Q: What does LAK on r2SCAN geometries give for a Zn atom (neighbours O at 1.89, 1.90, 1.93 and 2.10 Å; nearest metal Ga at 3.06 Å; 4.76 Å from the defect) at an O vacancy (charge +1; the missing O was bonded to 1 In, 1 Ga and 1 Zn; nearest metals In at 1.9 Å, Zn at 2.0 Å, Ga at 2.6 Å, Ga at 3.7 Å and Ga at 3.9 Å) in amorphous In-Ga-Zn oxide (In:Ga:Zn = 1:2:1) (remark: not checked against measurements; a learned potential made the glass; the isotropic part lacks core polarization; this form is never the stable one in HSE06)?
A: The Fermi contact term a_iso for ⁶⁷Zn is 5.7 MHz, the ⁶⁷Zn hyperfine principal value (smallest in magnitude) is 4.8 MHz, the principal ⁶⁷Zn HFCC (middle in magnitude) is 5.4 MHz and the ⁶⁷Zn hyperfine coupling Azz (largest-magnitude principal value) is 7.0 MHz.

Task: estimate the optB88-vdW//r2SCAN+rVV10 result for the reaction O-H* + Ru(acac)3 → O-Ru(acac)2* + Hacac (Ru(acac)3 = tris(acetylacetonato)ruthenium) at a full inhibitor layer of (dimethylamino)trimethylsilane (bound by SiMe3(NMe2) + H* → SiC3H9* + C2H7N; 0.7 per nm²) on methylated amorphous SiO2 (a model of SiOCH), with 2.8 Si-CH3 and 1.4 OH per nm² (1.45 nm² cell) (remark: not checked against measurements; one patch of a glass that a learned potential made; the slab may have a lower form).
Answer: reaction energy to the adsorbed products, relative to the separated reactants 0.09 eV

Q: What does r²SCAN give for Zn_i in c-Si (lowest-energy structure taken separately for each charge)?
A: The charge-state transition level (+/0) referenced to the VBM is 0.38 eV, the pressure coefficient of the (+1/0) transition level relative to the valence band maximum is -5 meV/GPa and the pressure coefficient of the (+1/0) transition level relative to the conduction band, as depth below the CBM is -12 meV/GPa.

Task: estimate the HSE06 on r2SCAN geometries result for an O atom (neighbours Ga at 1.86 Å (which has 4 O), Zn at 2.07 Å (4 O), Ga at 2.18 Å (5 O), In at 2.27 Å (5 O); 2.53 Å from the defect) at an O vacancy (charge +1; the missing O was bonded to 1 In, 1 Ga and 1 Zn; nearest metals Ga at 1.8 Å, In at 2.1 Å, Zn at 2.7 Å, Zn at 3.0 Å and Ga at 3.4 Å) in non-crystalline InGaZnO4 (remark: not checked against measurements; a learned potential made the glass; this form is never the stable one in HSE06).
Answer: oxygen-17 isotropic hyperfine coupling (HFC) -108 MHz, ¹⁷O hyperfine coupling Axx (smallest-magnitude principal value) -94.0 MHz, intermediate-magnitude principal value of the ¹⁷O hyperfine tensor -95.0 MHz and ¹⁷O HFC tensor principal value of greatest magnitude -136 MHz

Task: estimate the ωB97M-V//ωB97X-D3(BJ) result for GeH⁻ formation through loss of neutral GeH3 in DEA to gaseous GeH(GeH3) (remark: not checked against measurements).
Answer: thermochemical threshold at 0 K 1.21 eV

Q: What does LAK with a full core hole on r2SCAN geometries give for an O atom (of a hydroxyl; neighbours In at 2.10 Å (which has 4 O), In at 2.13 Å (5 O); H at 0.983 Å; 0.98 Å from the defect) at interstitial H (charge +1; as a hydroxyl; nearest metals In at 2.7 Å, In at 2.8 Å, In at 3.1 Å, In at 3.2 Å and In at 3.2 Å) in non-crystalline In2O3 (remark: such values missed their lab check; a learned potential made the glass; includes a lasting rearrangement of the glass)?
A: The O K-edge XAS onset shift vs. the same atom in the defect-free structure is 1.98 eV and the O K-edge XAS centroid shift vs. the same atom in the defect-free structure is 1.28 eV.

Q: What does ωB97M-V//r2SCAN+rVV10 give for 1,2,4-triazole adsorbed on β-Si3N4(0001) with 6.0 F and 6.0 NH per nm² (adsorbed without dissociation, 0.67/nm²) (remark: not checked against measurements)?
A: The adsorption energy (negative if bound) is -0.59 eV.

Q: What does GGA-PBEsol give for Zn/Hf co-doped rocksalt AlN with 8.33% Zn and 8.33% Hf on the cation sites (unstressed, disorder represented by a single Al40Zn4Hf4N48 quasirandom cell) (remark: the same calculation in HSE06 missed its lab check)?
A: The calculated energy band gap (counting any defect levels) is 2.1 eV.

Task: estimate the ωB97X-D3(BJ) result for the transition state for formation of Rh(SiH3)(CO)4 and H2 from RhH(CO)4 and SiH4 by homogeneous vapor-phase silylation (on the singlet potential energy surface).
Answer: d(H–H) of the forming bond 1.22 Å and MBO of the forming H–H bond 0.23

Q: What does r2SCAN + a Boltzmann size-effect model give for Be2Cu (space group #227) (monocrystalline with (001) top facet, current flow along [110], zero surface specularity) (remark: not checked against measurements; its bulk resistivity comes from a calculation that missed its lab check)?
A: The resistivity of a 5 nm wide square wire at 295 K is 27.6 μΩ·cm, the resistivity of a 10 nm wide square wire at 295 K is 16.5 μΩ·cm and the resistivity of a 20 nm wide square wire at 295 K is 10.7 μΩ·cm.

Q: What does r2SCAN+rVV10 give for lone Mg atom on a substrate-free pristine GaSe single layer (remark: not checked against measurements; a trap on the path costs more to leave)?
A: The ΔE‡ for passage through the sheet, relative to the landing site is 1.57 eV.

Q: What does RPBE + transition-state theory with r2SCAN vibrations give for YAl2 (space group #227) (Al excess of 0.2 at.%) (remark: the same calculation in r2SCAN missed its lab check on diffusion in compounds; a lower path may exist)?
A: The Arrhenius activation energy of the Y net-transport diffusion coefficient (not the tracer one) at 300 °C is 1.10 eV, the log10 of the mass-transport (non-tracer) diffusion coefficient of Y in cm²/s at 100 °C is -19.7, the log10 of the mass-transport (non-tracer) diffusion coefficient of Y in cm²/s at 300 °C is -14.6 and the log10 of the mass-transport (non-tracer) diffusion coefficient of Y in cm²/s at 400 °C is -13.1.

Task: estimate the r²SCAN result for F on O's site next to a vacancy of O in monoclinic HfO2 (space group P21/c) (on the O site with 4 Hf neighbours at a mean 2.20 Å and the O site with 3 Hf neighbours at a mean 2.08 Å, net spin 0 μB at charge -1 and 1 μB at charge -2) (remark: a lower electronic state was found; one charge would lose its carrier to a band; such values missed their lab check).
Answer: relaxation energy in charge state -1, from the equilibrium geometry of charge state -2 0.67 eV, Huang–Rhys factor for lattice relaxation after the charge-state change -2 → -1, evaluated in charge state -1 19, ħΩ (charge -1, -1/-2 configuration coordinate) 25 meV and ħΩ (charge -2, -1/-2 configuration coordinate) 22 meV

Task: estimate the PW6B95-D3(BJ)//ωB97X-D3(BJ) result for the gas-phase reaction HfCl4 + CH3OH → Hf(CH3O)Cl3 + HCl (remark: the same calculation in ωB97M-V missed its lab check on activation energies).
Answer: H(TS) − H(separated reactants) at 298 K on the singlet (S = 0) surface 0.8 kJ/mol

Task: estimate the ωB97M-V//ωB97X-D3(BJ) result for SiH2(OH2)(g) dissociating to SiH2(g) and H2O(g) (remark: not checked against measurements).
Answer: bond strength (BDE, 0 K) 0.58 eV

Q: What does LAK on r2SCAN geometries give for an O atom (bonded to 1 In, 1 Ga and 2 Zn at 1.86 to 2.17 Å) in amorphous multicomponent oxide with In, Ga and Zn cations in a mole ratio of 3:1:2 (pristine, quenched model 6) (remark: such values missed their lab check; a learned potential made the glass)?
A: The ¹⁷O NMR quadrupolar coupling parameter C_Q is -4.38 MHz.

Q: What does rev-vdW-DF2 with HSE06 band edges give for Au_Al in Al7InN8 (space group #8) (ordered alloy, Wyckoff position 4b coordinated by 4 N atoms at 1.90 Å on average, using elemental reservoirs) (remark: not checked against measurements)?
A: The energy of defect formation with the Fermi level at the gap centre is 7.50 eV and the defect charge state q (EF at midgap) is -1 e.

Task: estimate the PBEsol on rescaled r2SCAN geometries result for a freestanding 0.71-nm-thick (110)-oriented thin film of Al (space group #225) ([001] transport, 5 ML slab, 300 K) (remark: not checked against measurements).
Answer: Sharvin conductance per width GSh/W at a Fermi-level offset of -0.2 eV 9.06 G₀/nm, Sharvin conductance per width GSh/W at a Fermi-level offset of -0.1 eV 8.99 G₀/nm, Sharvin conductance per width GSh/W at a Fermi-level offset of +0.1 eV 9.96 G₀/nm and Sharvin conductance per width GSh/W at a Fermi-level offset of +0.2 eV 10.5 G₀/nm

Task: estimate the optB88-vdW//rev-vdW-DF2 result for CO/Rh(211) (1.07 nm² of surface per periodic cell).
Answer: mean energy of adsorption per adsorbed species at 0.9 nm⁻² (more negative = stronger binding, zero = unbound) -2.11 eV, mean energy of adsorption per adsorbed species at 5.6 nm⁻² (more negative = stronger binding, zero = unbound) -2.08 eV, mean energy of adsorption per adsorbed species at 7.5 nm⁻² (more negative = stronger binding, zero = unbound) -2.03 eV, mean energy of adsorption per adsorbed species at 9.4 nm⁻² (more negative = stronger binding, zero = unbound) -1.97 eV, mean energy of adsorption per adsorbed species at 11.2 nm⁻² (more negative = stronger binding, zero = unbound) -1.87 eV and mean energy of adsorption per adsorbed species at 13.1 nm⁻² (more negative = stronger binding, zero = unbound) -1.69 eV

Task: estimate the DD-r2SCAN result for Ru_Al in α-Al2O3 (μ_tot(q = -2) = 1 μB, μ_tot(q = -3) = 2 μB, q = -2 in a metastable atomic configuration) (remark: one charge is never the lowest (negative U); such values missed their lab check).
Answer: E_abs for electron photoemission to the conduction band from q = -3 (vertical) 3.64 eV and vertical PL energy, valence band hole captured by the defect at q = -3 6.51 eV

Q: What does RPBE at r2SCAN's lattice give for V_O–H_i in Si2N2O (space group #36) (charge -1, C1 symmetry, local vibrational mode: the highest of 2, mainly a stretch of Si-H)?
A: The harmonic vibrational wavenumber is 1875 1/cm.

Q: What does ωB97M-V/C-PCM//B3LYP-D4 give for HF + GeH2(SiH3)2 → GeHF(SiH3)2 + H2 (in water) (un-ionized molecules at 1 M in pure water, without explicit solvation) (remark: checked against only a few measurements)?
A: The ΔG of reaction (25 °C) is -22.3 kJ/mol.

Q: What does scalar-relativistic Hartree-Fock give for the isolated neutral W–Bi diatomic system (energies in the center-of-mass system, collision at zero impact parameter, lowest state found) (remark: not checked against measurements; lacks spin-orbit coupling, which matters here)?
A: The internuclear separation at closest approach for E = 1 eV is 2.347 Å, the internuclear separation at closest approach for E = 3 eV is 2.173 Å, the internuclear separation at closest approach for E = 10 eV is 1.913 Å, the internuclear separation at closest approach for E = 30 eV is 1.638 Å and the internuclear separation at closest approach for E = 100 eV is 1.321 Å.

Q: What does r²SCAN give for P substituting for Ni at the Σ7 (321)[-111] symmetric tilt grain boundary in CsCl-type NiAl (substituting on the most compressed Ni site, one solute atom per 0.92 nm²) (remark: not checked against measurements; the solute relaxes over 1 Å off that site)?
A: The E_seg relative to a substitutional site in bulk NiAl (negative if bound) is -1.15 eV.

Task: estimate the CCSD(T)//ωB97X-D3(BJ) result for the electron-induced heterolytic cleavage ZrCl3(OSiH3) → ZrCl2(OSiH3)⁺ + Cl⁻ in the gas phase (remark: not checked against measurements).
Answer: thermochemical threshold at 0 K 8.78 eV

Task: estimate the B3LYP-D4/C-PCM result for the first transition state in the aqueous cleavage of the Si-O bond of Si(C(CH3)3)(OH)2-OSiH3 (a cluster model of a low-k film or a silane's monolayer) by F⁻ (3 further explicit waters, etchant at 1 mol/L, associative path; at this point: Si-F forms).
Answer: internuclear distance of the scissile Si–O bond to the leaving group 1.679 Å, absolute value of the imaginary frequency 158 1/cm, length of the partially formed Si-F bond 2.269 Å and angle between the forming bond and the leaving-group bond 167 degrees

Task: estimate the PBEsol on r2SCAN+rVV10 geometries result for a free-standing ZrO2 slab (parent phase: tetragonal P42/nmc, orientation: (112), cation layers: 8) (indices referred to a 3.6 × 3.6 × 5.2 Å cell, in-plane lattice parameters optimized, as-cut areas used, clean surfaces) (remark: not checked against measurements; the film left that phase as it relaxed, and what it became depends on the search).
Answer: surface excess energy per unit area relative to the parent crystal, averaged over both sides 1.161 J/m^2, relative energy ΔE referenced to monoclinic P21/c bulk 413.6 meV per cation and vacuum-level difference ΔE_vac between the two sides (absolute value) 0.00 eV

Q: What does RPBE//r2SCAN+rVV10 give for the etch step (*Ge)2(*SiH)GeH + Cl(g) → (*Ge)2(*SiH)Ge• + HCl(g) (Cl• taking H) on (2×1)-reconstructed Si0.5Ge0.5(100) surface with each dimer atom terminated by one hydrogen atom (computational cell spanning 1.22 nm² in the surface plane) (remark: r2SCAN+rVV10 missed its lab check on barriers; a lower path may exist; no saddle was found; one random arrangement of the alloy; semilocal DFT tends to lower or remove radicals' barriers)?
A: The effective barrier (largest energy rise from an earlier to a later state along the pathway, including desorption) is 0.00 eV.

Task: estimate the r2SCAN-D4/SMD//B3LYP-D4 result for the aqueous cleavage of the Si-N bond of SiCl(OH)2-NHSiH3 (a cluster model of nitride with leftover Cl) by HF (3 extra explicit H2O, [etchant] = 1 M, associative pathway) (remark: this method missed its lab check; ωB97M-V's Si-N barriers are far below those from measured etch rates).
Answer: Δ‡G at 25 °C (greatest increase from the reactants or any preceding local minimum) 38.7 kJ/mol and log10 of the per-bond transition state theory rate in s⁻¹ at 25 °C in 1 M etchant 6.0

Task: estimate the optB88-vdW//rev-vdW-DF2 result for the formation of TiCpCl2* + Al(CH3)2Cl* from TiCpCl3* + Al(CH3)2* on the Al-terminated Al3Ti(110) slab (remark: this method puts whole depositions too far uphill; an adsorbate has partly split).
Answer: energy of reaction with all species adsorbed separately -0.70 eV

Q: What does HSE06-D3(BJ)//r2SCAN+rVV10 give for the etch reaction NiO(s) + 2 Hhfac(g) → Ni(hfac)2(g) + H2O(g) of periodic bulk crystal of NiO (space group Fm-3m) (remark: only r2SCAN+rVV10 has a lab check's verdict; a structure isn't fully relaxed; another spin state is close in energy)?
A: The ΔE_rxn per atom removed (overall reaction) is 0.45 eV.

Q: What does r2SCAN+rVV10//rev-vdW-DF2 give for the reaction Mo(N(CH3)2)2* → Mo(CH3NCH2)(N(CH3)2)* + H* on Mo/N-terminated β-Mo2N(001) (remark: this method puts whole depositions too far uphill)?
A: The energy of reaction with all species adsorbed separately is -0.27 eV.